{"formula": "α-cristobalite SiO2(101) with 4.9 F per nm²", "case": "etch step (*O)SiF3 + FNO(g) → *ONO + SiF4(g) (FNO breaking the last Si-O back bond; once the site has reacted with 2 HF), 1.63 nm² cell", "xc": "transition-state theory on HSE06-D3(BJ)//r2SCAN+rVV10 with a CCSD(T) cluster correction", "remark": "r2SCAN+rVV10 missed its lab check on barriers; a lower path may exist", "log10 reaction rate (s⁻¹ per free site, from gas, 1 Torr, 25 °C)": -5.9, "log10 reaction rate (s⁻¹ per free site, from gas, 1 Torr, 250 °C)": -3.2, "log10 reaction rate (s⁻¹ per free site, from gas, 1 Torr, 600 °C)": -1.6, "log₁₀[k(25 °C)/s⁻¹] for reaction from the adsorbed complex": -1.6, "log₁₀[k(250 °C)/s⁻¹] for reaction from the adsorbed complex": 3.7, "log₁₀[k(600 °C)/s⁻¹] for reaction from the adsorbed complex": 6.6}
{"formula": "clean Si(001)-(2×1) under +1.5% biaxial strain", "case": "reaction Si2H6(g) → SiH3* + SiH3* (dissociative adsorption; the two halves go to the two atoms of one dimer) at whichever two nearby dimer atoms give the lowest path (bare Si and bare Si), 2.44 nm² cell", "xc": "transition-state theory on rev-vdW-DF2//r2SCAN+rVV10", "remark": "r2SCAN+rVV10 missed its lab check on barriers; a lower path may exist", "base-10 logarithm of the per-site rate (s⁻¹, per free site) of barrier crossing from the gas at 1 Torr and 400 °C": 0.9, "base-10 logarithm of the per-site rate (s⁻¹, per free site) of barrier crossing from the gas at 1 Torr and 600 °C": 1.2, "base-10 logarithm of the per-site rate (s⁻¹, per free site) of barrier crossing from the gas at 1 Torr and 800 °C": 1.4, "base-10 logarithm of the per-site rate (s⁻¹, per free site) of barrier crossing from the gas at 1 Torr and 1000 °C": 1.6, "lg(k/s⁻¹), adsorbed state → TS, at 400 °C": 8.4, "lg(k/s⁻¹), adsorbed state → TS, at 600 °C": 9.4}